{"compound": "NaBiZr₂O₆", "space_group": "C2/m, monoclinic", "system": "neutral Na self-interstitial (Naᵢ), 30-site supercell", "method": "r2SCAN+D3(BJ)-ATM", "net magnetic moment of the simulation cell (spin only) [μ_B]": 1, "largest atomic spin magnetic moment [μ_B]": 0.154}
{"compound": "MgHgZnS₃", "space_group": "P3m1, trigonal", "system": "In replacing Hg (In(Hg)) (site 2 of 2), 1 in every 8 substituted", "method": "LDA", "remark": "doubtful: the moment doesn't fit the electron count, so bands are partly filled on this k-mesh", "net magnetic moment of the simulation cell (spin only) [μ_B]": 0.550, "largest atomic spin magnetic moment [μ_B]": 0.031}
{"compound": "ordered Cd₀.₂₅Zn₀.₇₅O", "space_group": "Pm, monoclinic", "system": "neutral missing Cd atom (v(Cd)) (site 1 of 2), 32-site supercell", "method": "PBEsol", "remark": "doubtful: the moment doesn't fit the electron count, so bands are partly filled on this k-mesh", "net magnetic moment of the simulation cell (spin only) [μ_B]": 1.159, "largest atomic spin magnetic moment [μ_B]": 0.307}
{"compound": "NaAg₂SbBr₆", "space_group": "R3, rhombohedral", "system": "neutral Ag self-interstitial (Agᵢ), 30-site supercell", "method": "PBEsol", "remark": "doubtful: the moment doesn't fit the electron count, so bands are partly filled on this k-mesh", "net magnetic moment of the simulation cell (spin only) [μ_B]": 0.778, "largest atomic spin magnetic moment [μ_B]": 0.122}